Simulation summary

| formula | system | method | remark | intensity-weighted band centre (harmonic) [cm^-1] |
|---|---|---|---|---|
| α-cristobalite SiO2(101) at a coverage of 4.9 NH2 nm⁻² | band of the rock of CH3 bonded to Si (mixed with the antisymmetric Si-C stretch of CH3 bonded to Si; the 3rd highest in wavenumber of 3 such; 2 modes per cell) at the reacting site after the step N-H* + SiMe3(NMe2) → N-SiMe3* + HNMe2, cell area 1.6 nm² | rev-vdW-DF2 | such values missed their lab check in r2SCAN+rVV10; one of several forms of this termination; the product may have lower forms | 673 |
| (2×1)-reconstructed Si(100) surface with each dimer capped by one NH2 and one H and all NH2 on the same side of the row | band of the symmetric N-H stretch of NH2 bonded to Si (3 modes per cell) at the reacting site before the step N-H* + SiMe3(NMe2) → N-SiMe3* + HNMe2, cell area 1.2 nm² | rev-vdW-DF2 | - | 3368 |